We ran r²SCAN on Co replacing Al at the Σ9 (221) symmetric tilt boundary about [1-10] in CsCl-type RuAl (most stable site, one solute atom per 0.80 nm²) and found that its shortest Co–Ru interatomic distance involving the solute is 2.34 Å, its shortest Co–Al interatomic distance involving the solute is 2.72 Å, its net Bader charge of the Co solute is -0.06 e, its on-site moment of the Co solute by Hirshfeld population analysis is 1.90 Bohr magnetons and its volume of the Voronoi polyhedron around the Co solute is 12.4 Å^3.